Simulation summary

When CuPO<sub>4</sub> [Pnma] is calculated with r2SCAN meta-GGA, the hole effective mass along [010] is 0.94 mₑ, the a-axis hole mass m<sub>h</sub>,a is 8.6 mₑ and the hole effective mass along the c axis is 30 mₑ.